Calculated properties

lone silver adatom on otherwise adsorbate-free β-Si3N4(0001) by r²SCAN+rVV10 (remark: it lies within the top layers, so is no ordinary adatom; the surface is metastable, as it has a lower form) → distance to the nearest N atom (at its lowest site) 2.30 Å, height above the clean surface's outermost atom (at its lowest site) 0.25 Å, Bader charge (at its lowest site) 0.48 e, magnitude of its Hirshfeld spin moment (at its lowest site) 0.06 μB